First-principles data

## cubic Cs₂InCrI₆ in Fm3̄m, No. 225
r²SCAN results
remark: not the ground state
largest spin moment on one atom: 3.269 μB